Computed values

At the DFT-HSE06 level, the complex formed by a boron dopant on a magnesium site and an oxygen-site vacancy in magnesium oxide (charge 0, spin 1/2, about Cs symmetry, nucleus: O with 5 Mg at 1.96 to 2.05 Å, 2.81 Å from the atom with the most spin, mean of 2 alike) shows an isotropic ¹⁷O HFCC of -27.3 MHz, a ¹⁷O anisotropic hfi parameter (A∥ − a)/2 of -4.50 MHz, an electric quadrupole interaction constant eQV_zz/h of O-17 of 1.66 MHz, a quadrupolar asymmetry parameter η_Q of 0.10, a Voronoi spin population of the atom of 0.036 electrons and a s-orbital spin population in the atom's PAW sphere of 0.003 electrons.